Computed values

DFT (PBE) run on AlBGa2P4 (Pm) finished: d_avg (P site to first-shell neighbours) = 2.253 Å
DFT (PBE) run on Fe3NiP4 (Cm) finished: d_avg (P site to first-shell neighbours) = 2.388 Å
DFT (r2SCAN) run on Al2B5P8Sc (Cm) finished: d_avg (P site to first-shell neighbours) = 2.105 Å
DFT (r2SCAN) run on K2P4S7 (C2/c) finished: d_avg (P site to first-shell neighbours) = 2.281 Å
PBE+D3(BJ) run on ordered SbPSe1.5Te1.5 (Pm) finished: d_avg (P site to first-shell neighbours) = 2.538 Å
DFT (PBE) run on ordered In0.5Al0.25Ga0.25P (Pm) finished: d_avg (P site to first-shell neighbours) = 2.468 Å